r²SCAN run on T′-type La3Ni2O6 finished: mass per unit volume = 6.90 g/cc, E_hull (compound itself excluded from the hull) = 53 meV atom⁻¹, cohesive energy = 6.25 eV per atom, electronic DOS g(EF) = 0.14 per eV per atom
GGA-PBE run on Be4AlPS4 (P21) finished: enthalpy of formation = -0.93 eV per atom
r²SCAN run on Sc2Mg2Ru (I4/mmm) finished: mass per unit volume = 3.86 g/cc, E_hull (compound itself excluded from the hull) = -7 meV atom⁻¹, cohesive energy = 3.90 eV per atom, electronic DOS g(EF) = 0.45 per eV per atom
r2SCAN+rVV10 run on Cs2MoBr4 (P4/mmm) finished: calculated VBM–CBM gap = 1.84 eV